Formula & Space group & Method & Remark & Hole mass (harmonic mean over directions) [m_e] \\
\hline
Al$_{2}$In$_{2}$O$_{8}$Sn & C2/m, #12 & GGA-PBEsol & doubtful & 3.568 \\
GeO$_{8}$SiSn$_{2}$ & Cmmm, #65 & TASK & - & 1.441 \\